DFT results

Q: What does r2SCAN+U with spin-orbit coupling give for MnTcO3 (R3c, no. 161)?
A: The canting angle is 0.03 degrees and the weak ferromagnetic moment per magnetic atom is 0.011 Bohr magnetons.